Simulation summary

[PBEsol on HSE06 geometries] monoclinic hafnium dioxide (P2_1/c), As_{O}, charge 0, spin 1/2, on the O site with 3 Hf at a mean 2.08 Å, about C1 symmetry, nucleus: As with 4 Hf at 2.46 to 2.79 Å and 3 O at 2.59 to 2.79 Å, part of the defect and with the most spin (remark: this charge is never the stable one): quadrupole coupling constant e²qQ/h of ⁷⁵As = 249 MHz, atomic spin population (Voronoi partitioning) = 0.514 electrons
[DFT-r2SCAN] cubic TiN (titanium mononitride) (Fm-3m), Au_{i} (remark: not checked against measurements; it pushes an atom of N off its site): dissolution energy of Au, referenced to bulk Au = 12.39 eV
[DFT-r2SCAN] V_O near the a-Al2O3/bixbyite-In2O3(001) interface, 0.1 Å into the amorphous Al2O3 from interface 1, at a site bonded to 2 Al + 2 In, Fermi level at the VBM of bixbyite In2O3, against O2 molecules (remark: one site in one model; a nearby site is lower; a lower state of another sort isn't counted; not converged with the cell's size; a lower structure may be missing; not checked against measurements): formation energy for a defect charge of +2 = 0.42 eV
[RPBE] tetragonal Mo5Si3 (pentamolybdenum trisilicide) (I4/mcm), hop of a host Mo atom into an adjacent Mo vacancy, Mo(4b) → Mo(4b) jump between equivalent sites, d = 2.45 Å, fractional displacement (0, 0, -0.5) (remark: not checked against measurements): activation barrier for the jump = 1.94 eV
[harmonic transition-state theory on r2SCAN+rVV10//rev-vdW-DF2] decomposition of adsorbed CHNH to adsorbed CH and adsorbed NH on Ni/Si-terminated NiSi(111) (remark: the same calculation in rev-vdW-DF2 missed its lab check on barriers): log10 of the forward rate coefficient in s⁻¹ at 200 °C = 3.3, log10 of the forward rate coefficient in s⁻¹ at 300 °C = 5.1, log10 of the forward rate coefficient in s⁻¹ at 400 °C = 6.4, log10 of the reverse rate constant in s⁻¹ at 300 °C, per site at unit coverages = -0.4
[harmonic transition-state theory on RPBE//rev-vdW-DF2] Me-amd* + HCOOH* → HMe-amd* + HCOO* on the Ir(111) surface, HMe-amd: N,N'-dimethylacetamidine, Me-amd: N,N'-dimethylacetamidinate: log10 of the forward rate constant in s⁻¹ at 200 °C, per site at unit coverages = 6.2, log10 of the forward rate constant in s⁻¹ at 300 °C, per site at unit coverages = 7.2, log10 of the forward rate constant in s⁻¹ at 400 °C, per site at unit coverages = 8.0, log10 of the reverse rate constant in s⁻¹ at 300 °C, per site at unit coverages = 10.1
[r2SCAN+rVV10] (101)-oriented α-cristobalite SiO2 with a single-silanol surface concentration of 4.9 × 10¹⁴ cm⁻², Hf atom (in C12H15HfS; bonded to 10 C and S, and to O of the surface) of the adsorbed product of the step O-Hf(MeCp)2(OMe)* + H2S → O-Hf(MeCp)2(SH)* + MeOH (earlier: Hf(MeCp)2Me(OMe) binds at O-H and loses Me as CH4), areal coverage of 0.61 per square nanometer (remark: the product may have lower forms): shortest Hf–C bond = 2.46 Å, length of the longest hafnium–carbon bond = 2.61 Å, bond distance R(Hf–S) = 2.52 Å, length of the Hf-O bond to the substrate = 1.99 Å, Δz above the uppermost heavy atom of the adsorbate-free surface = 2.1 Å
[B2GP-PLYP-D3(BJ)//ωB97X-D3(BJ)] the gas-phase dissociation GaBr3(py) → GaBr3 + pyridine, py: pyridine (remark: not checked against measurements): bond dissociation energy at 0 K = 1.50 eV